DFT results

cubic AuZrMgLi (F-43m, no. 216)
functional: r2SCAN meta-GGA
volume: 17.8 Å³ per atom

orthorhombic Al5Cu (Pmmm, no. 47), lattice fixed to that of AgAl5
functional: DFT (PBEsol)
resistivity at 300 K: 6.5 μΩ cm

tetragonal CuIrCaSi2 (I-4m2, no. 119)
functional: SOGGA11
density of states within about 0.2 eV of the Fermi level: 0.435 states/eV per atom

Sn3S5Se (P31m)
functional: PET-OMAD-S+D3(BJ) (machine-learned potential)
elastic constant C44: 16.11 GPa
Poisson's ratio (Hill average): 0.260